Calculated properties

According to DD-PBE0 on HSE06 geometries, the H_i–N_O complex in baddeleyite-type HfO2 (charge -1, spin 1/2, on the O site with 3 Hf at a mean 2.08 Å, about C1 symmetry, nucleus: Hf with 7 O at 2.06 to 2.24 Å, 3.38 Å from the atom with the most spin) (remark: this charge is never the stable one) has a spin density integrated over the atom's Voronoi cell of 0.035 electrons.